{"compound": "hexagonal TiIrGe", "space_group": "P-6m2, #187", "system": "-1.5% [0001] uniaxial strain", "method": "DFT-r2SCAN", "remark": "without LO-TO splitting", "ω_max(Γ) [1/cm]": 260}
{"compound": "half-Heusler NbRuSb", "method": "DFT-PBEsol", "remark": "without LO-TO splitting", "ω_max(Γ) [1/cm]": 233}